First-principles data

formula  space group  method  anisotropic Migdal–Eliashberg critical temperature T_c calculated with r²SCAN [K]
Hf3 N4 Sc1  Pm3̄m  anisotropic Eliashberg theory in r2SCAN  5.6
B2 Ho1 Ru1  Pnma  anisotropic Eliashberg theory in r2SCAN  21.4
Be1 Co3 Si4  R3̄m  anisotropic Eliashberg theory in r2SCAN  0.4
B2 C2 Li1  P3̄m1  anisotropic Eliashberg theory in r2SCAN  81.5
Hf3TiNbN5  Cm  anisotropic Eliashberg theory in r2SCAN  10.3
C2 Nb1 Ta1  R3̄m  anisotropic Eliashberg theory in r2SCAN  12.9
C2 Hf8 O1  C2/m  anisotropic Eliashberg theory in r2SCAN  0.0
Sc5O6  C2/m  anisotropic Eliashberg theory in r2SCAN  6.1
N6 Pa1 Zr5  C2/m  anisotropic Eliashberg theory in r2SCAN  7.2
Al1 Sn1 Sr1  P6₃/mmc  anisotropic Eliashberg theory in r2SCAN  0.0
C4 Nb3 O1 Zr2  R3̄m  anisotropic Eliashberg theory in r2SCAN  16.6
H2 Ni3 Se1  P4/nmm  anisotropic Eliashberg theory in r2SCAN  0.9